monoclinic magnesium orthotellurate in C2/c, no. 15 was studied in DFT-r2SCAN, where its atomic volume equals 11.5 Å³ per atom.
tetragonal B2NaS4Sr in I4/mcm, no. 140 was studied in DFT-r2SCAN, where its atomic volume equals 20.6 Å³ per atom.
orthorhombic O3Tl2Zr in Cmcm, no. 63 was studied in DFT-r2SCAN, where its atomic volume equals 23.0 Å³ per atom.
rhombohedral Mn3MoO6 in R-3, no. 148 was studied in r²SCAN+U, where its atomic volume equals 11.8 Å³ per atom.